Calculated properties

## ZrPtGe in F$\bar{4}$3m, no. 216
HSE06 results
lowest zone-centre optic mode frequency (negative when imaginary): 181.7 cm^-1

## SrYAl$_{4}$ in I$\bar{4}$m2, no. 119
r²SCAN results
V/N: 24.9 Å3/atom